DFT results

| Crystal | System | Method | Remark | Transition level ε(-1/0) measured from the VBM [eV] | Transition level ε(-1/0) measured down from the CBM [eV] |
|---|---|---|---|---|---|
| monoclinic HfO2 | pair made of zirconium on the hafnium site and a hafnium-site vacancy | DFT-HSE06 | the host may rearrange around Zr_Hf–v_Hf(0); the host may rearrange around Zr_Hf–v_Hf(-1) | 1.93 | 3.76 |